{"formula": "Cu substituting for Ni at the (101) twin boundary in MnP-type NiSi", "case": "substituting on the most open Ni site, one solute atom per 1.01 nm²", "xc": "r²SCAN", "remark": "not checked against measurements", "energy of the segregated solute minus that of the solute on a substitutional site in bulk NiSi [eV]": -0.51}